DFT results

With GGA-PBE, we obtain for FeCoPt₂ (space group I4̄m2) (lattice fixed to that of FeCoNi₂) a mean distance to the nearest neighbour of 2.491 Å and a mean distance from the Pt site to its 12 nearest neighbours of 2.503 Å.
Calculations on CdMn₃Te₄ (space group P3̄m1) (pressurized to 1.5 GPa) with optB86b-vdW yield a calculated band gap of 0.00 eV.
Calculations on ordered Mg₀.₇₅Zn₀.₂₅SiAs₂ (space group P1) with GGA-PBEsol yield a formation energy of -0.24 eV per atom.
Calculations on KFe2S6 (space group Fd-3m) (at 8 GPa) with CHGNet 0.3.0 (machine-learned potential) (remark: not the ground state) yield a volume of 17.2 Å³ per atom.